Calculations on cubic BN (F-43m) with Ge at 1.56% of the B positions and a dopant density of 1.3 × 10²¹ /cm³ (periodic array of neutral dopants, at the undoped r2SCAN lattice, no spin-orbit coupling) with TASK on r2SCAN geometries (remark: the same calculation in HSE06 missed its lab check) yield a calculated change in the band gap on doping (between the host-like band edges) of -0.116 eV. With r²SCAN, we obtain for P-4m2 GaAlAs2 doped with 1.4×10²¹ cm⁻³ Cd (12.5% of the Ga sites) (ordered alloy, periodic array of neutral dopants, at the undoped r2SCAN lattice, no spin-orbit coupling) (remark: the same calculation in HSE06 missed its lab check) a calculated change in the band gap on doping (between the host-like band edges) of 0.028 eV. Calculations on GaSb (F-43m) with S on 6.25% of the Sb sites (1.1×10²¹ cm⁻³) (periodic array of neutral dopants, at the undoped r2SCAN+rVV10 lattice, no spin-orbit coupling) with LAK on r2SCAN geometries (remark: the same calculation in HSE06 missed its lab check) yield a calculated change in the band gap on doping (between the host-like band edges) of -0.330 eV. Calculations on cubic SrTiO3 (Pm-3m) with Hf at 12.5% of the Ti positions and a dopant density of 2.1 × 10²¹ /cm³ (periodic array of neutral dopants, at the undoped r2SCAN lattice, no spin-orbit coupling) with LAK on r2SCAN geometries (remark: the same calculation in HSE06 missed its lab check; forms that distort the whole host were lower) yield a calculated change in the band gap on doping (between the host-like band edges) of 0.104 eV. With r²SCAN, we obtain for F-43m InAs containing 2.8×10²⁰ cm⁻³ of Ca_In defects (1.56% of In sites) (periodic array of neutral dopants, at the undoped r2SCAN+rVV10 lattice, no spin-orbit coupling) (remark: the same calculation in HSE06 missed its lab check) a calculated change in the band gap on doping (between the host-like band edges) of 0.050 eV. Calculations on SnO2 (P42/mnm) with I on 2.08% of the O sites (1.1×10²¹ cm⁻³) (periodic array of neutral dopants, at the undoped r2SCAN lattice, site symmetry m, no spin-orbit coupling) with TASK on r2SCAN geometries (remark: the same calculation in HSE06 missed its lab check; another form is close in energy, and other methods may prefer it) yield a calculated change in the band gap on doping (between the host-like band edges) of 0.123 eV. With HSE06 on r2SCAN geometries, we obtain for F-43m CdTe containing 9.0×10²⁰ cm⁻³ of I_Te defects (6.25% of Te sites) (periodic array of neutral dopants, at the undoped r2SCAN+rVV10 lattice, no spin-orbit coupling) (remark: this method missed its lab check) a calculated change in the band gap on doping (between the host-like band edges) of -0.038 eV. With HSE06 on r2SCAN geometries, we obtain for Ti-doped Si3Ge (P-4m2, 6.25% of Ge sites substituted, 7.5×10²⁰ cm⁻³) (ordered alloy, periodic array of neutral dopants, at the undoped r2SCAN lattice, no spin-orbit coupling) (remark: this method missed its lab check) a calculated change in the band gap on doping (between the host-like band edges) of 0.048 eV.